Computed values

According to PBEsol, Al3Sc4N7 (No. 166) (R-3m site ordering, fraction of unlike pairs = 14%) (remark: doubtful: the gap is so narrow that the bands may be crossed or inverted) has a calculated VBM–CBM gap of 0.08 eV.